the reaction MoOBr2* → MoBr2* + O* on Si-terminated hexagonal MoSi2(10-11) by harmonic transition-state theory on r2SCAN+rVV10//rev-vdW-DF2 (remark: the same calculation in rev-vdW-DF2 missed its lab check on barriers) -> lg(k_fwd/s⁻¹) at 200 °C 2.9, lg(k_fwd/s⁻¹) at 300 °C 4.7, lg(k_fwd/s⁻¹) at 400 °C 5.9, log10 of the site-normalized backward rate constant in s⁻¹ at unit coverages, 300 °C 5.2
Nd-doped rutile TiO2 with 2 Nd replacing Ti and 1 O vacancy per 8 formula units, most stable ordering identified (P1), optimized at zero stress, undistorted rutile axes labeled so that a ≤ b by PBEsol (remark: the same calculation in r2SCAN+rVV10 missed its lab check; the rutile cell is partly reconstructed; undoped rutile TiO2 comes out much too soft) -> frequency of the a-polarised soft phonon 237 cm-1, polar soft-mode frequency ωSM along b 186 cm-1, soft TO mode frequency for E ∥ c 125 cm-1, relative contribution of the soft mode to the lattice dielectric constant along a 0.18, proportion of the ionic dielectric response along b arising from the soft phonon 0.11, proportion of the ionic dielectric response along c arising from the soft phonon 0.14
W5Si3 [I4/mcm], off-center C on W's site, the 16k W site by LAK + defect scattering theory (remark: not checked against measurements; spin-orbit coupling would change it) -> Tr(Δρ0)/(3c) (c → 0) 51.7 μΩ cm per at.%
the gas-phase protolysis WO2Cl2 + CH3OH → WO2(CH3O)Cl + HCl by ωB97X-D3(BJ) -> W-O distance (new bond, first product) 1.85 Å, Mayer bond order between the newly bonded W and O atoms in the first product 1.09, q_W (Hirshfeld, product 1) 0.84 e, distance between the newly bonded H and Cl atoms in the second product 1.28 Å, BO_Mayer(H–Cl) of the new bond in product 2 0.99